Computed values

With EAM (force field), we obtain for Ag3 Cu4 in I4/mmm (remark: doubtful: it relaxed to a cell whose proportions differ from the given one's by over 8%) a bulk modulus K of 128 GPa.
With GW (G0W0 from PBE), we obtain for β-carborundum (under biaxial strain of +1% in the (111) plane) a calculated energy band gap of 2.15 eV. In the lab, unstrained SiC (β (cubic, diamond-type), F-43m) shows a band gap of 2.2 eV.